{"compound": "Rb2SCl4I2", "space_group": "I4/mmm", "method": "PBEsol", "formation energy [eV/atom]": -1.03}
{"compound": "LaPdGe2Si", "space_group": "I4mm", "method": "LDA", "formation energy [eV/atom]": -0.77}
{"compound": "PdCa2Ge", "space_group": "Amm2", "method": "LDA+SOC", "remark": "doubtful: it includes the strain energy of another functional's geometry", "formation energy [eV/atom]": -0.68}
{"compound": "Li2CuPS4", "space_group": "I-4", "method": "MS2", "remark": "doubtful: it includes the strain energy of another functional's geometry", "formation energy [eV/atom]": -0.77}
{"compound": "In3Pd2Rh", "space_group": "P4/mmm", "method": "r2SCAN+SOC", "formation energy [eV/atom]": -0.54}
{"compound": "ScYLa2O6", "space_group": "P1", "method": "LDA", "remark": "doubtful: it includes the strain energy of another functional's geometry", "formation energy [eV/atom]": -3.80}
{"compound": "CuAgK2Te2", "space_group": "P-6m2", "method": "PBEsol", "formation energy [eV/atom]": -0.56}
{"compound": "ZnSiSb2", "space_group": "Pna2_1", "method": "PET-MAD-S 1.6 (machine-learned potential)", "formation energy [eV/atom]": -0.02}
{"compound": "TlCu4Mg", "space_group": "F-43m", "method": "SG4", "formation energy [eV/atom]": -0.02}
{"compound": "CaCd7O8", "space_group": "P3m1", "method": "vdW-DF2", "formation energy [eV/atom]": -1.59}
{"compound": "CaMgGe", "space_group": "F-43m", "method": "HSE06", "remark": "doubtful: it includes the strain energy of another functional's geometry", "formation energy [eV/atom]": -0.52}
{"compound": "RuLaGe", "space_group": "P4/nmm", "method": "HSE06", "formation energy [eV/atom]": -0.83}
{"compound": "Cu2Ti3", "space_group": "I4/mmm", "method": "HSE06", "formation energy [eV/atom]": -0.04}
{"compound": "AgAuZr", "space_group": "I4mm", "method": "PET-OMAD-S (machine-learned potential)", "formation energy [eV/atom]": -0.39}
{"compound": "Ga4Pt3Ca", "space_group": "P4/mmm", "method": "PBEsol", "formation energy [eV/atom]": -0.72}
{"compound": "W2CoIrNi2Si6", "space_group": "Fmm2", "method": "PET-OMat-S (machine-learned potential)", "formation energy [eV/atom]": -0.22}